First-principles data

At the r2SCAN+rVV10 level, tetragonal P42/nmc ZrO2 with Ge substituting 6.25% of the cations (coherent with the (111) plane of the polar phase at +2% biaxial strain, in its own most stable orientation, one SQS supercell (Zr30Ge2O64)) (remark: the tetragonal cell is distorted, and is tetragonal only on average) shows a Ge effective coordination number of 4.0, a mean bond length at Ge sites of 1.796 Å, a Zr effective coordination number of 6.3, a mean bond length at Zr sites of 2.140 Å, an O effective coordination number of 3.0 and a mean bond length at O sites of 2.101 Å.